Mn₂AuI₈ (space group #12)
functional: r²SCAN+U+rVV10
zz component of the Au electric-field-gradient tensor in its principal axis system: 11.7 ×10²¹ V/m²
EFG asymmetry parameter η at the Au site: 0.10

NbCrFe (space group #38)
functional: r²SCAN + SOC
MAE per unit volume: 0.23 MJ/m³
magnetic anisotropy energy (MAE): 0.029 meV per magnetic atom

La₃PdPt₂In₃ (space group #189)
functional: DFT-r2SCAN
EFG asymmetry parameter η at the La site: 0.28

Zr₃Au₂Al₄ (space group #12), 197Au Mössbauer parameters
functional: DFT-r2SCAN
quadrupolar splitting for Au: 1.33 mm/s
zz component of the Au electric-field-gradient tensor in its principal axis system: 12.6 ×10²¹ V/m²
EFG asymmetry parameter η at the Au site: 0.06

Cs₂NaPuCl₆ (space group #225)
functional: r²SCAN+rVV10
magnetic moment at the Pu site: 4.68 μB

beta-manganese dioxide (space group #136)
functional: r²SCAN + SOC
Mn orbital moment for magnetization along the c axis: -0.014 μB
orbital contribution to the Mn magnetic moment with spins oriented along the a axis: -0.014 μB

VFe₂B₄ (space group #71)
functional: r²SCAN + SOC
orbital contribution to the Fe magnetic moment with spins oriented along the a axis: 0.033 μB
local orbital moment on Fe with [0 1 0.10] as the spin quantisation axis: 0.037 μB

Ca₀.₈Si₀.₂O₁.₂–ML WSe₂ interface
functional: r²SCAN with hybrid band edges
remark: a learned potential made the glass; this method failed its lab check
barrier height for holes going from WSe₂ to Ca₀.₈Si₀.₂O₁.₂: 1.13 eV

Ba₂PbUO₆ (space group #225)
functional: r²SCAN + SOC
remark: The undoped crystal's own electrons and holes change the coefficient by 10 μV/K or more up to 10¹⁹ per cm³ at 600 K and up to 10²⁰ at 900 K, and the second set's often at heavier doping and lower temperature too. Those values, of which some even have their sign reversed, hang on the gap, and on giving electrons and holes the same relaxation time. r2SCAN usually makes a gap too narrow. HSE06 gives these bands a gap of 2.46 eV; The electrons are so heavy that they may hop rather than move in bands, which the calculation assumes
undoped Seebeck coefficient α at 600 K (scattering rate ∝ DOS): 1004 μV/K
undoped Seebeck coefficient α at 900 K (scattering rate ∝ DOS): 736 μV/K

Ir₂AgZn₉ (space group #123), 193Ir Mössbauer parameters
functional: DFT-r2SCAN
quadrupolar splitting for Ir: -0.19 mm/s

Cs₂Rb₃IrO₆ (space group #12)
functional: DFT-r2SCAN
DOS at E_F with SOC: 0.27 per eV per atom

phosphorene/PdSe₂ heterobilayer
functional: r²SCAN+rVV10
interface dipole Δ: -0.024 eV

Ti4Nb3Bi (space group P4/mmm)
functional: DFT-r2SCAN
remark: The state that began with all its spins parallel has lost its moments, and lies 31 meV per spin above this order in r2SCAN, which is far less than parallel spins do in the model. So its spins don't follow the model, and none of these values can be relied on
Curie–Weiss temperature: -198 K

Cmc21 Bi2SiO5(100) on R-3 MnTiO3(01-12)
functional: r²SCAN+rVV10
separation work: 1.66 J m-2

B20 rhenium monosilicide
functional: DFT-r2SCAN
CIELAB b*: 0.00

CuAlSeS (space group #9)
functional: DFT-r2SCAN
highest linear electro-optical (Pockels) coefficient: 0.81 pm/V
maximum electro-optic figure of merit n³r: 13.6 pm/V
maximum n³r/ε with ε along the applied field: 1.58 pm/V

MnNi₂Au (space group #123), 197Au Mössbauer parameters
functional: DFT-r2SCAN
quadrupolar splitting for Au: 0.15 mm/s
zz component of the Au electric-field-gradient tensor in its principal axis system: 1.39 ×10²¹ V/m²
EFG asymmetry parameter η at the Au site: 0.00

calcium stannate (space group #62), Cl replacing O (ClO), site 4c at 0.46 0.25 0.6, in the growth that favours it most
functional: r²SCAN with HSE06 band edges
remark: further charges may be stable
energy of formation for net charge +1 with the electron chemical potential at the VBM: -0.73 eV

BaAu₂ZnIn (space group #119)
functional: DFT-r2SCAN
unsigned quadrupole coupling constant (QCC) of Au: 179 MHz
maximum gold nuclear quadrupole resonance (NQR) frequency: 97.1 MHz

t-lanthanum vanadate, Si replacing vanadium (Si_V), in the growth that favours it most
functional: r²SCAN with HSE06 band edges
remark: further charges may be stable
E_form (E_F at midgap): 0.87 eV

CuPdO2 (space group Pmna)
functional: DFT-r2SCAN
AFM ordering temperature (T_N): 101 K
mean-field critical temperature: 136 K
Curie–Weiss temperature: -121 K
magnon bandwidth: 89 meV
highest magnon speed: 34 km s⁻¹

V₄NiRh₄ (space group #139)
functional: r²SCAN + SOC
MAE per unit volume: 0.19 MJ/m³
magnetic anisotropy energy (MAE): 0.035 meV per magnetic atom

Pm3̄m NbO(110)/Pn3̄m Cu₂O(110) interface
functional: r²SCAN+rVV10
remark: this method failed a lab check: work of separation
separation work: 2.67 J m-2

BaAu₂In (space group #62)
functional: DFT-r2SCAN
zz component of the Au electric-field-gradient tensor in its principal axis system: 28.4 ×10²¹ V/m²
EFG asymmetry parameter η at the Au site: 0.97